Relaxed structures from a DFT study of interstitial O near the interface of SiO2 on the polar faces of 4H-SiC (model 3)

They can include metastable forms and reference structures, such as a clean host or a free molecule. Learned potentials proposed many of the starting structures, and made any amorphous part.

A periodic cell (C91H8O63Si119, charge -1, net moment 1 μB), relaxed in r2SCAN:
281
Lattice="11.0972 0 0 -0.4268 11.089 0 -0.2774 0.1456 26.3739" pbc="T T T"
C 4.123 4.503 0.598
C 3.273 7.489 0.576
C 0.037 0.058 0.733
C 8.03 0.795 0.661
C 5.028 1.531 0.686
C 1.959 2.19 0.738
C 10.129 3.018 0.714
C 7.133 3.77 0.666
C 1.155 5.226 0.731
C 6.312 6.714 0.745
C 5.507 9.65 0.663
C 9.298 5.972 0.779
C 0.333 8.178 0.777
C 8.509 8.991 0.808
C 2.414 10.415 0.826
Si 3.716 2.757 1.226
Si 9.771 1.269 1.264
Si 6.736 2.033 1.302
Si 0.726 3.503 1.325
Si 8.849 4.247 1.31
Si 5.85 4.988 1.297
Si 2.865 5.745 1.258
Si 8.03 7.21 1.331
Si 5.012 7.946 1.29
Si 4.188 10.89 1.272
Si -0.104 6.461 1.357
Si 2.029 8.662 1.363
Si 10.229 9.451 1.396
Si 7.173 10.19 1.36
Si 1.625 0.549 1.607
C 9.731 1.28 3.186
C 6.728 2.026 3.187
C 3.724 2.765 3.152
C 0.749 3.502 3.215
C 8.856 4.241 3.202
C 5.861 4.985 3.183
C 2.886 5.734 3.167
C -0.095 6.463 3.237
C 8.018 7.221 3.214
C 5.011 7.945 3.184
C 2.042 8.669 3.247
C 7.166 10.167 3.228
C 4.17 10.892 3.185
C 10.179 9.429 3.269
C 1.617 0.547 3.395
Si 6.302 0.303 3.841
Si 8.441 2.513 3.829
Si 5.439 3.26 3.813
Si 2.461 4.005 3.821
Si 7.579 5.479 3.83
Si 4.586 6.219 3.825
Si 6.725 8.435 3.84
Si 3.347 1.052 3.877
Si 0.313 1.796 3.897
Si 10.567 4.74 3.852
Si 1.613 6.947 3.864
Si 9.728 7.699 3.87
Si 3.745 9.172 3.853
Si 0.771 9.889 3.935
Si 8.882 10.656 3.863
C 6.305 0.299 5.729
C 8.441 2.514 5.723
C 5.447 3.259 5.709
C 2.467 4.002 5.722
C 10.576 4.741 5.742
C 7.582 5.478 5.722
C 4.592 6.219 5.719
C 6.726 8.43 5.73
C 3.746 9.175 5.745
C 3.335 1.048 5.76
C 0.325 1.789 5.773
C 1.617 6.952 5.753
C 9.724 7.696 5.756
C 0.768 9.902 5.802
C 8.874 10.65 5.751
Si 6.728 2.026 6.349
Si 5.871 4.986 6.349
Si 1.618 0.554 6.398
Si 9.717 1.287 6.379
Si 3.748 2.777 6.369
Si 0.762 3.516 6.381
Si 8.867 4.245 6.354
Si 2.893 5.722 6.375
Si -0.091 6.466 6.385
Si 8.011 7.202 6.366
Si 5.02 7.938 6.37
Si 2.047 8.671 6.406
Si 10.15 9.416 6.403
Si 7.16 10.152 6.365
Si 4.177 10.897 6.381
C 9.722 1.282 8.249
C 6.727 2.023 8.226
C 3.742 2.775 8.247
C 8.876 4.25 8.23
C 5.87 4.986 8.23
C 8.018 7.205 8.245
C 7.161 10.145 8.244
C 1.615 0.554 8.282
C 0.767 3.515 8.262
C 2.892 5.723 8.261
C -0.083 6.475 8.269
C 5.018 7.933 8.254
C 2.044 8.675 8.289
C 10.155 9.42 8.283
C 4.171 10.893 8.257
Si 7.161 3.757 8.846
Si 10.999 0.057 8.92
Si 8.012 0.786 8.864
Si 5.013 1.538 8.878
Si 2.046 2.283 8.915
Si 10.151 3.007 8.875
Si 4.165 4.491 8.901
Si 1.189 5.239 8.913
Si 9.306 5.98 8.882
Si 6.314 6.708 8.878
Si 3.314 7.438 8.925
Si 0.336 8.197 8.941
Si 8.451 8.924 8.91
Si 5.453 9.657 8.885
Si 2.466 10.402 8.915
C 8.006 0.777 10.73
C 10.152 2.997 10.747
C 7.168 3.758 10.704
C -0.101 0.063 10.817
C 5.004 1.536 10.756
C 2.048 2.287 10.809
C 4.161 4.491 10.792
C 1.185 5.242 10.807
C 9.324 5.986 10.758
C 6.322 6.708 10.752
C 3.306 7.433 10.83
C 8.464 8.921 10.803
C 5.451 9.648 10.765
C 2.465 10.405 10.805
C 0.344 8.21 10.856
Si 6.728 2.033 11.311
Si 8.882 4.252 11.332
Si 1.613 0.559 11.431
Si 9.681 1.289 11.414
Si 0.744 3.514 11.408
Si 5.892 4.978 11.364
Si 8.034 7.178 11.425
Si 5.033 7.914 11.398
Si 7.164 10.145 11.385
Si 4.183 10.893 11.395
Si 3.761 2.778 11.476
Si 2.883 5.699 11.483
Si -0.083 6.478 11.461
Si 2.057 8.695 11.493
Si 10.155 9.442 11.504
C 6.727 2.013 13.115
C 8.916 4.263 13.143
C 5.881 4.976 13.183
C 1.616 0.582 13.312
C 9.643 1.284 13.312
C 0.717 3.518 13.284
C 8.047 7.16 13.299
C 5.036 7.883 13.269
C 7.147 10.122 13.256
C 4.2 10.885 13.276
C 3.774 2.774 13.416
C 2.871 5.677 13.439
C -0.056 6.492 13.373
C 2.089 8.719 13.432
C 10.168 9.464 13.467
Si 6.335 0.347 13.778
Si 0.25 1.791 13.821
Si 6.759 8.359 13.824
Si 3.365 1.029 13.904
Si 8.323 2.634 13.873
Si 10.52 4.761 13.875
Si 4.646 6.133 13.877
Si 5.645 3.288 13.993
Si 2.395 3.906 14.029
Si 7.572 5.315 13.968
Si 1.65 6.989 14.034
Si 9.711 7.69 13.988
Si 3.866 9.163 13.963
Si 8.791 10.667 13.982
Si 0.811 9.993 14.057
C 7.284 3.67 15.165
O 6.438 0.518 15.403
O 0.103 1.853 15.438
O 3.42 0.845 15.534
O 10.272 4.837 15.513
O 4.804 5.955 15.507
H 9.681 7.645 15.473
O 6.709 8.251 15.456
O 4.224 9.14 15.603
O 8.473 10.686 15.624
O 2.054 3.634 15.674
O 1.75 7.168 15.684
O 1.014 10.239 15.711
Si 1.011 2.644 16.507
O 7.549 3.664 16.497
Si 5.559 8.742 16.482
Si 7.122 11.089 16.452
Si 2.396 0.17 16.583
H 7.038 4.365 16.924
Si 10.495 4.86 17.102
Si 4.678 6.07 17.096
Si 1.831 6.741 17.239
O 1.702 1.445 17.335
O 6.321 9.927 17.285
O 7.92 1.143 17.511
O -0.005 3.409 17.513
O 3.155 5.883 17.547
O 5.207 7.545 17.52
O 0.568 5.851 17.552
O 2.713 10.533 17.815
O 5.496 4.894 17.855
O 9.308 5.478 18.035
O 1.789 7.864 18.41
Si 7.575 1.66 18.97
O 6.966 3.157 19.105
Si 5.671 4.105 19.264
Si 9.614 6.249 19.449
Si 2.561 10.524 19.422
O 10.482 7.639 19.454
O 6.517 0.655 19.708
O 4.39 3.199 19.659
Si 0.888 8.216 19.717
O 8.967 1.638 19.805
O 1.136 9.827 19.844
O 3.809 9.607 19.93
O 8.157 6.64 20.02
O 3.045 0.925 20.08
O 5.933 5.223 20.401
O 10.408 5.154 20.369
O 5.884 7.886 20.511
Si 3.81 2.171 20.781
Si 6.755 6.557 20.803
Si 4.763 8.931 21.043
O 1.352 7.618 21.167
Si 6.258 0.596 21.314
Si 9.022 1.703 21.407
O 5.012 1.554 21.679
O 2.881 3.017 21.794
Si 10.333 4.492 21.838
O 5.544 10.159 21.778
O 9.373 3.197 21.875
O 10.115 0.677 22.004
O 7.584 1.22 22.008
O 3.815 8.095 22.044
O 2.766 5.678 22.095
Si 2.458 7.26 22.293
O 7.097 6.419 22.386
O 0.664 4.13 22.476
Si 2.268 4.239 22.645
O 9.636 5.584 22.783
O 8.741 9.643 23.248
Si 8.247 6.016 23.436
Si 9.5 11.066 23.439
O 2.012 7.592 23.856
O -0.126 11.025 24.103
O 2.692 4.193 24.225
O 8.666 7.291 24.319
Si 8.057 8.754 24.416
O 9.03 0.836 24.464
O 7.756 4.925 24.493
O 6.45 8.63 24.51
O 5.272 4.127 24.601
O 7.148 2.439 24.654
O 4.08 6.407 24.746
O 3.959 9.114 24.673
O 5.955 11.114 24.658
Si 3.168 7.733 25.042
Si 3.914 4.826 25.108
Si 7.591 0.999 25.185
Si 6.753 3.883 25.191
Si 5.382 9.683 25.183
Si 0.823 0.396 25.554
O 1.364 1.97 25.69
O 8.537 9.455 25.782
O 1.747 10.552 25.773
H 4.758 1.66 25.961
H 9.886 3.186 25.989
H 0.826 5.366 26.006
H 6.053 6.858 26.024
H 9.058 6.132 26.065
H 0.055 8.335 26.053

A periodic cell (C91H8O63Si119), relaxed in r2SCAN:
281
Lattice="11.0972 0 0 -0.4268 11.089 0 -0.2774 0.1456 26.3739" pbc="T T T"
C 4.125 4.5 0.598
C 3.272 7.487 0.582
C 0.037 0.055 0.74
C 8.03 0.791 0.666
C 5.029 1.528 0.691
C 1.959 2.187 0.743
C 10.129 3.014 0.72
C 7.136 3.768 0.669
C 1.154 5.223 0.736
C 5.507 9.648 0.669
C 9.298 5.969 0.786
C 6.312 6.712 0.751
C 0.332 8.175 0.782
C 8.508 8.987 0.814
C 2.414 10.413 0.833
Si 3.716 2.755 1.226
Si 9.771 1.265 1.266
Si 6.737 2.031 1.302
Si 0.726 3.5 1.326
Si 8.849 4.245 1.314
Si 5.851 4.984 1.297
Si 2.866 5.742 1.257
Si 8.029 7.207 1.334
Si 5.011 7.943 1.292
Si 4.188 10.887 1.274
Si -0.104 6.458 1.359
Si 2.028 8.66 1.366
Si 10.229 9.448 1.398
Si 7.172 10.187 1.363
Si 1.625 0.547 1.611
C 9.73 1.277 3.192
C 6.728 2.023 3.192
C 3.724 2.762 3.157
C 0.748 3.499 3.221
C 8.856 4.238 3.209
C 5.86 4.982 3.187
C 2.886 5.731 3.171
C -0.096 6.46 3.243
C 8.017 7.218 3.221
C 5.01 7.942 3.19
C 7.165 10.165 3.235
C 4.17 10.889 3.19
C 2.041 8.667 3.253
C 10.178 9.427 3.275
C 1.616 0.545 3.402
Si 6.302 0.3 3.842
Si 8.441 2.51 3.83
Si 5.438 3.257 3.812
Si 2.46 4.001 3.82
Si 7.578 5.476 3.83
Si 4.585 6.216 3.824
Si 6.724 8.433 3.842
Si 3.346 1.049 3.877
Si 0.312 1.794 3.899
Si 10.566 4.737 3.853
Si 1.612 6.944 3.864
Si 9.727 7.696 3.871
Si 3.744 9.17 3.853
Si 0.769 9.887 3.937
Si 8.88 10.654 3.865
C 6.304 0.295 5.737
C 8.44 2.511 5.731
C 5.446 3.256 5.715
C 2.466 3.999 5.727
C 10.575 4.738 5.749
C 7.581 5.475 5.728
C 4.59 6.216 5.723
C 6.725 8.428 5.737
C 3.334 1.045 5.764
C 0.323 1.787 5.78
C 1.614 6.95 5.758
C 9.723 7.694 5.762
C 3.744 9.174 5.751
C 0.765 9.9 5.81
C 8.872 10.647 5.759
Si 6.727 2.023 6.348
Si 5.869 4.984 6.346
Si 1.616 0.552 6.397
Si 9.716 1.284 6.381
Si 3.746 2.773 6.366
Si 0.761 3.513 6.38
Si 8.866 4.243 6.354
Si 2.891 5.72 6.37
Si -0.093 6.464 6.384
Si 8.012 7.2 6.364
Si 5.018 7.936 6.367
Si 2.045 8.669 6.404
Si 10.147 9.413 6.404
Si 7.16 10.149 6.367
Si 4.176 10.895 6.38
C 6.726 2.019 8.232
C 8.874 4.246 8.237
C 5.867 4.984 8.235
C 8.019 7.201 8.249
C 1.614 0.552 8.29
C 9.721 1.279 8.259
C 3.74 2.77 8.251
C 0.766 3.512 8.271
C 2.887 5.723 8.261
C -0.087 6.472 8.276
C 5.014 7.933 8.256
C 2.041 8.673 8.294
C 10.15 9.416 8.293
C 7.162 10.141 8.256
C 4.17 10.893 8.265
Si 7.159 3.752 8.841
Si 11 0.052 8.918
Si 8.01 0.783 8.866
Si 5.013 1.537 8.879
Si 2.046 2.281 8.915
Si 10.15 3.005 8.876
Si 4.156 4.488 8.886
Si 1.185 5.237 8.91
Si 9.302 5.975 8.883
Si 6.312 6.713 8.866
Si 3.312 7.437 8.919
Si 0.335 8.194 8.94
Si 8.448 8.916 8.915
Si 5.45 9.656 8.884
Si 2.466 10.4 8.914
C 8.004 0.774 10.743
C 7.16 3.757 10.708
C 6.319 6.718 10.743
C 5.008 1.538 10.771
C 2.049 2.286 10.823
C 10.148 2.995 10.758
C 4.145 4.49 10.779
C 1.179 5.241 10.809
C 9.318 5.977 10.772
C 3.303 7.432 10.831
C 8.46 8.908 10.829
C 5.448 9.65 10.77
C 2.466 10.403 10.809
C -0.523 11.142 10.822
C 0.342 8.206 10.861
Si 6.73 2.033 11.32
Si 8.872 4.246 11.333
Si 5.871 4.992 11.308
Si 1.618 0.555 11.432
Si 9.691 1.275 11.395
Si 0.743 3.516 11.41
Si 8.025 7.163 11.431
Si 5.026 7.92 11.393
Si 7.159 10.139 11.39
Si 4.18 10.891 11.397
Si 3.763 2.781 11.469
Si 2.873 5.703 11.476
Si -0.084 6.476 11.46
Si 2.055 8.695 11.493
Si 10.157 9.433 11.509
C 5.843 5.008 13.118
C 6.752 2.027 13.152
C 8.883 4.236 13.171
C 1.626 0.584 13.316
C 9.669 1.258 13.302
C 0.712 3.52 13.29
C 5.029 7.89 13.267
C 7.145 10.115 13.265
C 4.202 10.89 13.28
C 3.796 2.786 13.445
C 2.861 5.683 13.442
C -0.065 6.486 13.372
C 8.03 7.119 13.352
C 2.086 8.721 13.432
C 10.165 9.454 13.475
Si 6.331 0.339 13.799
Si 0.271 1.787 13.827
Si 8.42 2.548 13.799
Si 6.741 8.357 13.847
Si 3.372 1.027 13.922
Si 5.635 3.335 13.898
Si 10.513 4.763 13.896
Si 7.515 5.297 13.879
Si 4.624 6.153 13.873
Si 2.389 3.919 14.046
Si 1.64 6.996 14.038
Si 9.719 7.681 14.012
Si 3.859 9.168 13.969
Si 8.791 10.646 13.994
Si 0.816 9.992 14.069
C 7.018 3.909 15.279
O 6.416 0.509 15.419
O 0.095 1.854 15.437
O 8.05 2.933 15.382
O 3.423 0.849 15.546
O 10.248 4.883 15.521
O 4.839 5.944 15.49
H 9.699 7.651 15.494
O 6.699 8.242 15.472
O 4.222 9.143 15.603
O 8.461 10.697 15.624
O 2.044 3.634 15.678
O 1.72 7.188 15.679
O 1.019 10.243 15.715
H 6.719 4.203 16.276
Si 1 2.642 16.516
Si 5.548 8.747 16.5
Si 7.115 11.099 16.469
Si 2.399 0.169 16.6
Si 10.497 4.877 17.113
Si 4.677 6.064 17.089
Si 1.825 6.758 17.237
O 1.694 1.445 17.337
O 6.319 9.929 17.293
O 7.927 1.144 17.522
O -0.021 3.415 17.502
O 3.143 5.882 17.49
O 5.189 7.544 17.518
O 0.573 5.856 17.555
O 5.462 4.889 17.847
O 2.72 10.533 17.822
O 9.3 5.483 18.03
O 1.8 7.869 18.411
Si 7.588 1.666 18.983
O 7.004 3.173 18.987
Si 5.703 4.097 19.234
O 10.494 7.634 19.445
Si 2.575 10.524 19.436
Si 9.615 6.251 19.454
O 6.516 0.687 19.722
O 4.449 3.166 19.656
Si 0.895 8.216 19.724
O 8.975 1.652 19.82
O 1.147 9.826 19.848
O 3.827 9.607 19.928
O 8.167 6.656 20.028
O 3.057 0.927 20.079
O 10.407 5.143 20.355
O 5.979 5.195 20.386
O 5.872 7.859 20.515
Si 3.833 2.167 20.786
Si 6.764 6.543 20.809
Si 4.773 8.925 21.049
O 1.356 7.613 21.168
Si 6.267 0.596 21.331
Si 9.032 1.707 21.425
O 5.009 1.533 21.706
O 2.899 3.034 21.774
Si 10.346 4.497 21.836
O 5.575 10.148 21.77
O 9.39 3.2 21.891
O 10.118 0.67 22.012
O 7.59 1.23 22.02
O 2.787 5.689 22.098
O 3.811 8.117 22.055
Si 2.463 7.266 22.3
O 7.099 6.4 22.392
O 0.682 4.144 22.465
Si 2.286 4.247 22.638
O 9.649 5.602 22.765
O 8.736 9.638 23.256
Si 8.259 6.007 23.436
Si 9.499 11.058 23.447
O 2.008 7.593 23.861
O -0.126 11.016 24.111
O 2.708 4.187 24.217
O 8.661 7.281 24.327
Si 8.053 8.746 24.422
O 9.032 0.834 24.471
O 7.794 4.898 24.489
O 6.446 8.619 24.518
O 5.29 4.152 24.599
O 7.133 2.428 24.662
O 3.954 9.117 24.682
O 5.959 11.105 24.661
O 4.078 6.412 24.752
Si 3.164 7.736 25.046
Si 3.922 4.829 25.105
Si 7.591 0.993 25.188
Si 6.766 3.882 25.189
Si 5.381 9.677 25.187
Si 0.823 0.392 25.558
O 1.364 1.967 25.696
O 8.535 9.449 25.788
O 1.747 10.548 25.782
H 4.759 1.656 25.965
H 9.884 3.184 25.995
H 0.823 5.363 26.01
H 6.052 6.856 26.029
H 9.056 6.128 26.071
H 0.055 8.333 26.058

A periodic cell (C91H8O63Si119), relaxed in r2SCAN:
281
Lattice="11.0972 0 0 -0.4268 11.089 0 -0.2774 0.1456 26.3739" pbc="T T T"
C 4.126 4.502 0.599
C 3.274 7.489 0.579
C 0.039 0.057 0.736
C 8.031 0.793 0.663
C 5.03 1.53 0.688
C 1.96 2.189 0.74
C 10.13 3.017 0.716
C 7.136 3.77 0.667
C 1.156 5.226 0.733
C 6.314 6.714 0.747
C 5.508 9.65 0.665
C 9.299 5.971 0.782
C 0.334 8.178 0.779
C 8.51 8.99 0.811
C 2.416 10.414 0.829
Si 3.717 2.757 1.225
Si 9.773 1.268 1.262
Si 6.738 2.033 1.3
Si 0.727 3.502 1.323
Si 8.85 4.247 1.31
Si 5.852 4.987 1.295
Si 2.867 5.744 1.256
Si 8.031 7.209 1.331
Si 5.013 7.945 1.289
Si 4.189 10.889 1.271
Si -0.103 6.461 1.356
Si 2.03 8.662 1.363
Si 10.23 9.451 1.395
Si 7.173 10.189 1.36
Si 1.626 0.549 1.608
C 9.732 1.279 3.188
C 6.729 2.026 3.189
C 3.725 2.764 3.154
C 0.75 3.502 3.217
C 8.857 4.24 3.204
C 5.862 4.984 3.185
C 2.888 5.734 3.168
C -0.094 6.463 3.24
C 8.019 7.22 3.217
C 5.012 7.944 3.187
C 2.042 8.669 3.25
C 7.167 10.167 3.231
C 4.172 10.892 3.188
C 10.18 9.429 3.272
C 1.617 0.546 3.398
Si 6.303 0.302 3.839
Si 8.442 2.512 3.826
Si 5.44 3.259 3.81
Si 2.462 4.004 3.817
Si 10.569 4.739 3.849
Si 7.58 5.479 3.827
Si 4.587 6.219 3.822
Si 6.726 8.435 3.838
Si 3.347 1.051 3.875
Si 0.314 1.796 3.895
Si 1.614 6.947 3.861
Si 9.729 7.699 3.868
Si 3.746 9.172 3.851
Si 0.771 9.889 3.934
Si 8.882 10.656 3.862
C 6.306 0.297 5.732
C 8.442 2.514 5.726
C 5.448 3.259 5.711
C 2.468 4.002 5.723
C 10.577 4.741 5.744
C 7.583 5.478 5.724
C 4.592 6.219 5.72
C 6.726 8.43 5.733
C 3.746 9.175 5.748
C 3.335 1.048 5.762
C 0.326 1.789 5.776
C 1.617 6.953 5.755
C 9.725 7.697 5.76
C 0.767 9.903 5.807
C 8.874 10.649 5.754
Si 6.729 2.025 6.343
Si 8.869 4.245 6.349
Si 5.872 4.986 6.342
Si 1.617 0.555 6.396
Si 9.718 1.286 6.375
Si 3.748 2.776 6.363
Si 0.764 3.516 6.376
Si 2.894 5.723 6.368
Si -0.089 6.466 6.38
Si 8.013 7.203 6.361
Si 5.02 7.938 6.365
Si 2.047 8.671 6.402
Si 10.149 9.416 6.402
Si 7.161 10.151 6.363
Si 4.178 10.896 6.377
C 6.728 2.021 8.226
C 3.742 2.774 8.246
C 8.878 4.25 8.231
C 5.87 4.987 8.229
C 8.02 7.205 8.245
C 1.614 0.555 8.289
C 9.723 1.28 8.251
C 0.77 3.515 8.264
C 2.892 5.725 8.261
C -0.081 6.476 8.27
C 5.018 7.934 8.256
C 2.044 8.676 8.293
C 10.153 9.42 8.293
C 7.163 10.143 8.251
C 4.171 10.893 8.26
Si 7.162 3.754 8.832
Si 10.998 0.058 8.921
Si 8.014 0.784 8.859
Si 5.012 1.538 8.87
Si 2.047 2.284 8.911
Si 10.155 3.004 8.865
Si 4.162 4.491 8.887
Si 1.189 5.24 8.907
Si 9.308 5.982 8.872
Si 6.314 6.711 8.867
Si 3.315 7.439 8.919
Si 0.337 8.197 8.939
Si 8.45 8.92 8.912
Si 5.452 9.658 8.883
Si 2.467 10.403 8.913
C 8.007 0.773 10.734
C 10.157 2.994 10.742
C 7.168 3.756 10.696
C 6.324 6.712 10.748
C -0.104 0.065 10.83
C 5.003 1.536 10.755
C 2.05 2.289 10.818
C 4.156 4.491 10.783
C 1.185 5.243 10.808
C 9.327 5.989 10.755
C 3.306 7.434 10.831
C 8.462 8.914 10.824
C 5.45 9.649 10.77
C 2.465 10.407 10.809
C 0.344 8.212 10.861
Si 6.728 2.027 11.292
Si 8.889 4.251 11.296
Si 5.885 4.981 11.324
Si 1.615 0.561 11.434
Si 9.678 1.291 11.412
Si 0.746 3.517 11.405
Si 8.034 7.169 11.422
Si 5.031 7.917 11.393
Si 7.161 10.142 11.389
Si 4.181 10.893 11.394
Si 3.764 2.779 11.465
Si 2.882 5.703 11.476
Si -0.078 6.481 11.458
Si 2.057 8.699 11.491
Si 10.157 9.441 11.509
C 6.726 2.014 13.107
C 8.917 4.264 13.111
C 5.878 4.979 13.148
C 1.615 0.591 13.318
C 9.632 1.297 13.333
C 0.715 3.522 13.286
C 8.044 7.136 13.338
C 5.037 7.88 13.27
C 7.146 10.119 13.268
C 4.203 10.89 13.28
C 3.785 2.781 13.433
C 2.877 5.679 13.44
C -0.052 6.492 13.38
C 2.09 8.726 13.429
C 10.165 9.468 13.475
Si 6.335 0.346 13.786
Si 0.252 1.798 13.835
Si 8.324 2.647 13.824
Si 6.749 8.358 13.844
Si 3.366 1.027 13.917
Si 5.629 3.295 13.922
Si 10.519 4.764 13.879
Si 7.569 5.311 13.859
Si 4.646 6.135 13.878
Si 2.391 3.916 14.039
Si 1.66 6.999 14.037
Si 9.727 7.693 14.008
Si 3.863 9.165 13.963
Si 8.787 10.666 14
Si 0.815 9.998 14.066
C 7.278 3.733 15.159
O 6.46 0.568 15.405
O 0.095 1.867 15.447
O 3.426 0.848 15.543
O 10.199 4.826 15.505
O 4.853 5.923 15.5
H 9.702 7.655 15.491
O 6.703 8.23 15.472
O 4.228 9.145 15.598
O 8.466 10.686 15.636
O 2.049 3.642 15.675
O 1.784 7.196 15.677
O 1.017 10.248 15.714
Si 1.009 2.652 16.519
O 7.532 3.675 16.479
Si 5.548 8.738 16.492
Si 7.119 11.099 16.469
Si 2.399 0.173 16.596
H 6.938 4.273 16.96
Si 10.475 4.87 17.096
Si 4.677 6.052 17.091
Si 1.837 6.746 17.231
O 1.704 1.454 17.338
O 6.304 9.935 17.278
O 7.923 1.15 17.523
O -0.009 3.428 17.509
O 0.55 5.875 17.482
O 3.149 5.855 17.51
O 5.188 7.535 17.516
O 5.498 4.874 17.845
O 2.715 10.532 17.819
O 9.299 5.485 18.035
O 1.807 7.84 18.422
Si 7.577 1.66 18.99
O 6.963 3.157 19.092
Si 5.667 4.1 19.275
O 10.491 7.627 19.446
Si 2.565 10.519 19.432
Si 9.612 6.246 19.459
O 6.52 0.653 19.716
O 4.387 3.195 19.66
Si 0.894 8.204 19.725
O 8.97 1.648 19.817
O 1.139 9.816 19.837
O 3.816 9.605 19.93
O 8.157 6.638 20.029
O 3.043 0.922 20.081
O 10.41 5.141 20.36
O 5.927 5.231 20.393
O 5.886 7.888 20.514
Si 3.805 2.168 20.789
Si 6.753 6.559 20.813
Si 4.764 8.93 21.053
O 1.352 7.611 21.173
Si 6.258 0.596 21.326
Si 9.025 1.706 21.422
O 5.01 1.555 21.682
O 2.874 3.015 21.794
Si 10.335 4.495 21.84
O 5.543 10.159 21.787
O 9.374 3.201 21.887
O 10.115 0.675 22.009
O 7.582 1.226 22.014
O 3.814 8.095 22.047
O 2.771 5.676 22.098
Si 2.459 7.256 22.301
O 7.088 6.409 22.394
O 0.664 4.138 22.482
Si 2.268 4.239 22.651
O 9.634 5.603 22.762
O 8.739 9.64 23.252
Si 8.249 6.013 23.438
Si 9.501 11.062 23.444
O 2.01 7.591 23.86
O -0.124 11.021 24.106
O 2.698 4.189 24.227
O 8.661 7.286 24.325
Si 8.055 8.751 24.42
O 9.032 0.835 24.467
O 7.779 4.908 24.489
O 6.449 8.626 24.514
O 5.282 4.141 24.599
O 7.139 2.433 24.657
O 4.079 6.41 24.749
O 3.957 9.116 24.676
O 5.957 11.11 24.659
Si 3.167 7.734 25.045
Si 3.92 4.828 25.108
Si 7.591 0.996 25.186
Si 6.76 3.882 25.189
Si 5.381 9.681 25.184
Si 0.825 0.394 25.555
O 1.366 1.969 25.693
O 8.538 9.454 25.786
O 1.749 10.55 25.777
H 4.76 1.659 25.963
H 9.886 3.186 25.991
H 0.826 5.366 26.008
H 6.054 6.858 26.026
H 9.059 6.131 26.067
H 0.056 8.335 26.055
